formula, space group, system, method, remark, result
OP4Sc5, I4, -, PBEsol, -, density of states within about 0.4 eV of the Fermi level 0.215 states/eV per atom
TaFe4Al3, P4/mmm, "neutral Ta-on-Al antisite (next to 5 Al, 8 Fe and 1 Ta), 32-atom cell", r²SCAN+rVV10, "doubtful: the cells may be in different spin or electronic states, so their differences needn't come from the stated change", density of states within about 0.4 eV of the Fermi level 0.591 states/eV per atom; spin polarisation near the Fermi level -32.03 %; net spin moment of the cell 13.66 μB